Computed values

freestanding HfO2 membrane with (-101) faces and 7 cation layers, derived from the monoclinic P21/c polymorph, bare; one-shot HSE06 on r2SCAN+rVV10 orbitals and geometries (remark: not checked against measurements; the k-mesh can miss a band edge); ionisation energy (mean of both faces): 7.66 eV; electron affinity (mean of both faces): 1.90 eV; computed band gap (counting any surface states): 5.76 eV
substrate-free ZrO2 film 6 cation layers thick, cut parallel to the (100) plane of the antipolar Pbca crystal, indexed on a 10.1 × 5.3 × 5.1 Å cell, with 2 × (O added as a peroxide) on each face per 27 Å² cell; r2SCAN+rVV10 (remark: the same calculation in HSE06 missed its lab check; the k-mesh can miss a band edge); ionisation energy (from the bulk band edge, mean of both faces): 9.43 eV